Calculated properties

Task: estimate the r2SCAN+U result for BaWO$_4$ (barium tungstate) (P2$_1$/c, #14).
Answer: atomic volume 14.9 A^3/atom